First-principles data

According to r²SCAN+rVV10, the etch step (*O)3Si(CH3) + HF(g) → (*O)2SiF(CH3) + *OH (HF breaking the Si-O back bond) on α-SiO2 (cristobalite) (101) with 4.9 surface Si-CH3 moieties per nm² (1.63 nm² cell) (remark: this method missed its lab check on barriers; a higher saddle may lie on the way; the saddle covers only a later part of the step) has an E(TS) − E(adsorbed reactants) of 1.31 eV and a transition-state energy minus the sum of the isolated reactant energies of 0.83 eV.

At the G0W0@ωB97X-D3(BJ)//ωB97X-D3(BJ) level, gaseous Mg(OH)(acac) (name: (acetylacetonato)(hydroxo)magnesium) (remark: not checked against measurements) shows a binding energy of occupied level 14, counted from the highest, with levels of like energy grouped of 16.5 eV, a binding energy of occupied level 15, counted from the highest, with levels of like energy grouped of 16.8 eV, a binding energy of occupied level 16, counted from the highest, with levels of like energy grouped of 18.1 eV, a binding energy of occupied level 17, counted from the highest, with levels of like energy grouped of 19.6 eV, a binding energy of occupied level 18, counted from the highest, with levels of like energy grouped of 22.9 eV and a binding energy of occupied level 19, counted from the highest, with levels of like energy grouped of 24.2 eV.

At the r2SCAN meta-GGA level, a platinum atom occupying a boron lattice site (Pt_{B}) in Al7BN8 [Cm, No. 8] (an ordered alloy) shows a d_min(Pt–N), q = +3 of 1.95 Å, a platinum displacement from the lattice site in the +3 charge state of 0.29 Å, a d_min(Pt–N), q = +2 of 2.01 Å, a platinum displacement from the lattice site in the +2 charge state of 0.31 Å, a d_min(Pt–N), q = +1 of 2.06 Å and a platinum displacement from the lattice site in the +1 charge state of 0.27 Å.

According to rev-vdW-DF2, an ordered monolayer of the thiol C12H26S (R-SH → RS* + H*, R = dodecyl, H* on a surface anion) on pristine (0001) surface of hexagonal La2O3 (remark: this kind of calculation missed its lab check; at one density or more, includes a rearrangement of the surface) has a surface coverage that minimizes the energy per molecule (out of 2.99, 3.74 and 4.99) of 3.74 molecules/nm².

At the HSE06 hybrid DFT level, V_Ge near the fully strained Si0.5Ge0.5/Si(001) heterointerface (2.1 Å into the Si0.5Ge0.5 from interface 1, at a site bonded to 4 Si) (remark: one site in one model; a nearby site is lower; a lower state of another sort isn't counted; not converged with the cell's size; this method missed its lab check) shows a defect effective U parameter centered on charge state -1 of 0.00 eV.

At the HSE06 hybrid DFT level, the complex formed by a boron atom occupying a silicon lattice site and a magnesium atom occupying a silicon lattice site (B_{Si}–Mg_{Si}) in 4H-silicon carbide (4H polytype, charge -2, spin 1/2, on the quasi-cubic site of Si and the quasi-cubic site of Si, about C1 symmetry, nucleus: Si with 4 C at 1.87 to 1.90 Å, 1.87 Å from the atom with the most spin) shows a net unpaired spin inside the atomic Voronoi polyhedron of 0.006 electrons, a spin-up minus spin-down s occupation in the atom's PAW sphere of -0.004 electrons, an atomic p spin population ρ_p (PAW sphere) of -0.007 electrons and a d contribution to the site's PAW-sphere spin magnetisation of 0.011 electrons.

At the HSE06 hybrid DFT level, interstitial indium near the interface between amorphous HfO2 and the underlying amorphous InGaZn4O7 (6.0 Å into the amorphous HfO2 from interface 1, bonded to 6 O at charge +3, bonded to 1 Hf + 3 O at charge +1, Fermi level at the VBM of amorphous InGaZn4O7, against tetragonal In) (remark: one site in one model; not converged with the cell's size; a hybrid's energy for a metal is a doubtful reference; not checked against measurements) shows a formation energy of the defect with charge q = +2 of -3.69 eV.

At the DD-r²SCAN level, the complex formed by a phosphorus atom occupying a silicon lattice site and a phosphorus atom occupying a silicon lattice site (P_{Si}–P_{Si}) in zircon-type hafnium silicate (in its lowest form at each charge) (remark: the pair may not be bound; not checked against measurements) shows a relaxation volume for q = +2, E_F at the VBM of -3.0 Å3, a defect relaxation volume in charge state +2 at E_F = E_CBM of 4.8 Å3, a biaxial strain coefficient of the formation energy ((001) plane, tensile strain positive) in charge state +2, Fermi energy at the valence-band maximum of -9 meV/%, a dE_f/dε for uniaxial stress ∥ [100] (ε > 0 in tension, q = +2, E_F = E_VBM, min. over orientations) of -5 meV/% and a max. dE_f/dε over orientations (uniaxial stress ∥ [100], tensile ε > 0, q = +2, E_F = E_VBM) of -3 meV/%.